According to HSE06 ΔSCF on r²SCAN geometries, an In atom (with a share of the trapped electrons; neighbours O at 2.10, 2.12 and 2.15 Å; nearest metal Ga at 2.60 Å; 4.62 Å from the defect) at interstitial H (charge -1; as a hydroxyl; nearest metals Ga at 2.5 Å, In at 2.6 Å, In at 2.8 Å, In at 2.8 Å and In at 3.1 Å) in low-density a-InGaZnO4 model with ρ = 5.24 g·cm⁻³ (remark: not checked against measurements; a learned potential made the glass; metals trap two of the electrons, and in HSE06 such forms are almost never as stable as charge +1; without the cell's charged background, about 0.2 eV higher per unit of positive charge) has an In 3d core-level shift (CLS) from the mean In binding energy in the pristine film of -0.12 eV.
At the ωB97M-V on a saddle from the learned potential OrbMol-v2 level, the insertion channel of the gas-phase SiH2 + Si2H6 reaction leading to Si3H8 (remark: not checked against measurements; DFT didn't confirm this saddle) shows a singlet transition-state energy without ZPE relative to the free reactants of -59.2 kJ mol⁻¹.
According to HSE, V_O near the interfaces of a HfO2/SiO2 bilayer on Si(001) (0.5 Å into the amorphous SiO2 from interface 2, the first interface of SiO2 with HfO2, at a site bonded to 2 Hf + 1 Si) (remark: one site in one model; a metastable level; a nearby site is lower; a lower state of another sort isn't counted; this method missed its lab check; includes rebonding) has an E − Ev of Si for the vertical +1 → 0 transition of 1.51 eV, an E_rel (q: +1 → 0, after the vertical transition) of 1.31 eV and a ΔQ = (Σ mi ΔR_i²)^½ between charge states +1 and 0 of 7.8 amu^½ Å.
At the HSE level, a vacancy of B beside an adatom of H in free-standing monolayer h-BN (remark: not checked against measurements) shows a binding energy (positive if bound) for neutral defects of 5.15 eV.
At the RPBE//rev-vdW-DF2 level, Mo(CH2CHCCH2)_ads → Mo_ads + CH2CHCCH2_ads on molybdenum (110) (remark: this method puts whole depositions too far uphill; a bond is so stretched that an adsorbate may be little more than its pieces) shows an energy change of the surface reaction, each species adsorbed on its own of -0.44 eV.
At the rev-vdW-DF2 level, an ordered monolayer of the thiol C7H8S (R-SH → RS* + H*, R = benzyl, H* on a surface anion) on bare monoclinic HfO2(-111) (remark: not checked against measurements; a small difference, which magnifies errors; at one density or more, protons moved, so the layer isn't quite the equation's product) shows a grafting energy per additional molecule between grafting densities of 2.29 and 4.58 nm⁻² (negative = favourable) of -1.1 eV.
At the r²SCAN+rVV10 level, an inhibitor layer of acetic acid (bound by AcOH → C2H3O2* + ½ H2) on clean (111) surface of platinum (in-plane cell area 1.67 nm²) (remark: this method missed its lab check on layers' densities and losses) shows a reaction energy per additional molecule on increasing the coverage from 4.8 to 6 nm⁻² of -0.54 eV, a reaction energy per additional molecule on increasing the coverage from 6 to 6.6 nm⁻² of -0.52 eV, a reaction energy per additional molecule on increasing the coverage from 6.6 to 7.2 nm⁻² of -0.34 eV and a reaction energy per additional molecule on increasing the coverage from 7.2 to 7.8 nm⁻² of 1.31 eV.
According to LAK on r²SCAN geometries, an O atom (bonded to 2 In and 2 Zn at 1.98 to 2.31 Å) in amorphous multicomponent oxide with In, Ga and Zn cations in a mole ratio of 1:1:4 (undefected host, quenched structure no. 3) (remark: such values missed their lab check; a learned potential made the glass) has a C_Q(¹⁷O) of 2.10 MHz.
At the r²SCAN level, a free-standing wire, 0.47 nm across and running along [100], of Au in Fm-3m, no. 225 (4 atoms/cell) shows a fractional coordination loss 1 − ⟨Z⟩/Z_bulk of the ideal cut (neighbors within 3.5 Å) of 58 % and a fraction of undercoordinated atoms in the ideal bulk-cut structure of 100 %.
According to PBE0-D3(BJ)/SMD//B3LYP-D4, the aqueous oxidation of the Ge-H bond of GeH(GeH3)2-H (a cluster model of germanium) by HO2⁻ (2 further explicit waters, etchant at 1 mol/L, one-step oxidation) (remark: this method missed its lab check) has a ΔG of the reactant complex vs. separated reactants (25 °C) of 26.9 kJ mol⁻¹, a Gibbs free energy of the transition state (Ge–O and H–O formation, Ge–H and O–O cleavage) relative to the separated reactants at 25 °C of 115.0 kJ mol⁻¹ and a Gibbs free energy of the product complex relative to the separated reactants at 25 °C of -333.4 kJ mol⁻¹.
At the r²SCAN+rVV10 + harmonic transition-state theory on rescaled r²SCAN geometries and vibrations level, O interstitial migration in CuAl2 in I4/mcm, no. 140 (direction of minimum diffusivity, lying in the (001) plane) (remark: not checked against measurements) shows a log10 of the diffusion coefficient in m²/s at 100 °C of -33.8, a log10 of the diffusion coefficient in m²/s at 400 °C of -21.2, a log10 of the diffusion coefficient in m²/s at 800 °C of -15.3, an Arrhenius activation energy Ea of diffusion at 400 °C of 2.09 eV and a log₁₀ of the diffusivity prefactor in m²/s at 400 °C of -5.5.
At the optB88-vdW//rev-vdW-DF2 level, the reaction Al(acac)(CH3)* → Al(CH3)* + acac* on Al/Co-terminated CoAl(110) (acac: acetylacetonate) (remark: this method puts whole depositions too far uphill; the program warned about an electronic state) shows an energy change of the surface reaction, each species adsorbed on its own of 0.60 eV.
According to scalar-relativistic CCSD(T), the B–Cu pair (neutral atoms, isolated) (zero of energy at infinitely separated atoms, lowest electronic state obtained) (remark: not checked against measurements) has an interatomic potential energy U(r) at r = 0.8 Å of 53.24 eV, an interatomic potential energy U(r) at r = 0.9 Å of 31.61 eV, an interatomic potential energy U(r) at r = 1 Å of 19.11 eV, an interatomic potential energy U(r) at r = 1.1 Å of 11.39 eV, an interatomic potential energy U(r) at r = 1.2 Å of 6.296 eV and an interatomic potential energy U(r) at r = 1.3 Å of 2.886 eV.
At the DD-RSH-CAM level, a Mo interstitial in GeAsSe in Pnna, no. 52 (remark: this charge state isn't settled) shows a d_min(Mo–Ge), q = -3 of 2.47 Å and a d_min(Mo–Ge), q = -4 of 2.46 Å.
At the transition-state theory on optB88-vdW//r²SCAN+rVV10 level, Mo(CO)6 adsorbed on a full inhibitor layer of butyl(dimethylamino)dimethylsilane (bound by SiMe2(nBu)(NMe2) + H* → SiC6H15* + C2H7N; 2.7 per nm²) on amorphous Al2O3 film surface with an areal OH density of 7.2/nm² (in-plane cell area 1.11 nm²) (remark: not checked against measurements; one patch of a glass that a learned potential made; the slab has a lower form; with estimated vibrations) shows an Arrhenius parameter Ea of molecular desorption at 250 °C of 0.54 eV, a log10 k_des (k_des in s⁻¹) for desorption of the intact molecule at 150 °C of 10.0, a log10 k_des (k_des in s⁻¹) for desorption of the intact molecule at 250 °C of 11.3 and a log10 k_des (k_des in s⁻¹) for desorption of the intact molecule at 350 °C of 12.1.
At the r²SCAN level, a Ga atom (bonded to 4 O; 2.50 Å from the defect) at an O vacancy holding one H (charge -1; as H on metal; the missing O was bonded to 1 In, 1 Ga and 1 Zn; nearest metals Zn at 1.8 Å, In at 1.8 Å, In at 2.8 Å, In at 2.9 Å and Ga at 3.1 Å) in amorphous multicomponent oxide with In, Ga and Zn cations in a mole ratio of 4:2:3 (remark: such values missed their lab check; a learned potential made the glass; metals trap two of the electrons, and in HSE06 such forms are almost never as stable as charge +1; the sign means little, as η is near 1) shows a gallium-71 quadrupolar coupling C_Q of 14.8 MHz and an electric field gradient asymmetry parameter of 0.91.
At the r²SCAN level, Hf2Ge in I4/mcm, no. 140 (r²SCAN geometry) shows a G/A (ballistic) across (001) of 0.543 ×10¹⁵ S/m², a G/A (ballistic) across (100) of 0.277 ×10¹⁵ S/m², a G/A (ballistic) across (110) of 0.279 ×10¹⁵ S/m², a G/A (ballistic) across (101) of 0.479 ×10¹⁵ S/m² and a G/A (ballistic) across (111) of 0.440 ×10¹⁵ S/m².
According to GGA-PBEsol, the band of the symmetric C-H stretch of CH3 bonded to Si (3 modes per cell) at the reacting site after the step O-H* + SiMe3(OEt) → O-SiMe3* + EtOH on amorphous SiO2 surface model (OH coverage = 4.1 nm⁻²) (1.5 nm² per periodic cell) (remark: such values missed their lab check in r2SCAN+rVV10; one small patch, and a learned potential made the glass; the product may have lower forms) has an intensity-weighted centroid of the harmonic frequencies of 2950 cm-1.
At the LDA level, wurtzite ZnO with Be on 16.7% of the cation sites (stress-free, one quasi-random Zn40Be8O48 cell, single domain) (remark: the same calculation in r2SCAN+rVV10 missed its lab check) shows a piezoelectric coefficient d33 of 8.9 pm/V, a piezoelectric coefficient d31 of -4.6 pm/V, a piezoelectric coefficient d15 of -10.4 pm/V and a thin-film piezoelectric coefficient d33,f along c, substrate-clamped of 4.64 pm/V.
According to DD-PBE0, the N_O defect in amorphous Ga2O3 (at the oxygen site whose three bonds to gallium measured 1.79, 1.86 and 1.98 Å before defect formation) (remark: a learned potential made the glass; not checked against measurements, and a related check on crystals missed; a single hole may be bound too weakly; one site in one model) has an E_CBM - E(0/+) of 2.91 eV, an E_CBM - E(-/0) of 1.84 eV, an E(0/+) - E_VBM of 1.82 eV and an E(-/0) - E_VBM of 2.89 eV.
At the r²SCAN level, 3C-SiC (F-43m) with Te on 0.926% of the Si sites (4.5×10²⁰ cm⁻³) (periodic array of neutral dopants, at the undoped r2SCAN lattice, no spin-orbit coupling) (remark: not checked against measurements) shows a Fermi level position above the conduction band edge of the undoped host in the rigid-band approximation (RBA) at the same electron count of 0.468 eV and a rigid-band density of states at the Fermi level of the undoped host at the same electron concentration of 3.1e+21 per eV per cm³.
At the ωB97M-V//ωB97X-D3(BJ) level, the gas-phase dissociative ionization e⁻ + PGMEA → CH3OCH2CH(O)CH3 + CH3CO⁺ + 2 e⁻ (parent molecule: 1-methoxy-2-propyl acetate) shows a 0 K thermochemical threshold energy of 11.15 eV.
According to rev-vdW-DF2, the reaction Al(C2H5)Cl* → AlCl* + C2H5* on Al/Ni-terminated NiAl(110) (remark: this method puts whole depositions too far uphill) has an energy change of the surface reaction, each species adsorbed on its own of 0.60 eV.
According to rev-vdW-DF2, the Rh(CF3C(O)CC(CF3)O) moiety bound to the (211) face of elemental rhodium (remark: this method missed its lab check) has a formation energy w.r.t. Rh(s) + H2O(g) + CH4(g) + HF(g) + H2(g) of 8.99 eV.